ordered Sn₀.₁₂₅Si₀.₈₇₅C in Cm, +1% (001) biaxial strain
functional: MACE-MPA-0+D3(BJ) (machine-learned potential)
E_strained − E_unstrained: 3.417 meV atom⁻¹
mean in-plane stress σ_∥ (positive = tensile): 4.929 GPa